According to r²SCAN, Ba5SrAg2 (Immm) has an electric field gradient (EFG) Vzz at strontium nuclei of 3.06 ×10²¹ V/m², a ηQ(Sr) of 0.48, an abs(CQ) for Sr of 22.6 MHz, a highest Sr NQR frequency of 3.70 MHz, an electric field gradient (EFG) Vzz at silver nuclei of 1.33 ×10²¹ V/m² and a ηQ(Ag) of 0.07.
According to r2SCAN+rVV10, Cl8H2KOs (#2) has an electric field gradient (EFG) Vzz at osmium nuclei of -6.27 ×10²¹ V/m² and a ηQ(Os) of 0.91.
At the r²SCAN level, AuPtSb (#12) shows an electric field gradient (EFG) Vzz at platinum nuclei of -6.25 ×10²¹ V/m², a ηQ(Pt) of 0.95, an electric field gradient (EFG) Vzz at gold nuclei of -10.5 ×10²¹ V/m², a ηQ(Au) of 0.74, an abs(CQ) for Au of 140 MHz and a highest Au NQR frequency of 75.8 MHz.
According to r2SCAN+rVV10, Br2HgTl2 (#11) has an electric field gradient (EFG) Vzz at mercury nuclei of 2.93 ×10²¹ V/m², a ηQ(Hg) of 0.23, an abs(CQ) for Hg of 27.4 MHz and a highest Hg NQR frequency of 13.8 MHz.
At the r2SCAN+rVV10 level, YAuSnSe3 (Pnma) shows an electric field gradient (EFG) Vzz at gold nuclei of -33.9 ×10²¹ V/m², a ηQ(Au) of 0.29, an abs(CQ) for Au of 449 MHz and a highest Au NQR frequency of 227 MHz.
According to r2SCAN+U, Au3Ni4O12Y (#204) has an electric field gradient (EFG) Vzz at gold nuclei of -12.1 ×10²¹ V/m².
At the r²SCAN level, PtSb (#11) shows an electric field gradient (EFG) Vzz at platinum nuclei of -7.94 ×10²¹ V/m² and a ηQ(Pt) of 0.02.
At the r²SCAN level, Co3PtSc2 (#194) shows an electric field gradient (EFG) Vzz at scandium nuclei of 0.20 ×10²¹ V/m², an abs(CQ) for Sc of 1.05 MHz, a highest Sc NQR frequency of 0.224 MHz and a ηQ(Co) of 0.42.
At the r²SCAN level, Ga4IrPt3Y2 (#115) shows an electric field gradient (EFG) Vzz at iridium nuclei of 7.50 ×10²¹ V/m², a ηQ(Ir) of 0.00, an abs(CQ) for Ir of 148 MHz and a highest Ir NQR frequency of 74.0 MHz.
At the r²SCAN level, C2MgSc4Se (#187) shows an electric field gradient (EFG) Vzz at selenium nuclei of 7.34 ×10²¹ V/m².
According to r²SCAN, Au2BaCaSn2 (#164) has an electric field gradient (EFG) Vzz at gold nuclei of 21.2 ×10²¹ V/m², a ηQ(Au) of 0.00, an abs(CQ) for Au of 281 MHz and a highest Au NQR frequency of 140 MHz.
At the r²SCAN level, Au2La5Si2 (#64) shows an electric field gradient (EFG) Vzz at gold nuclei of 5.60 ×10²¹ V/m², a ηQ(Au) of 0.35, an abs(CQ) for Au of 74.1 MHz and a highest Au NQR frequency of 37.8 MHz.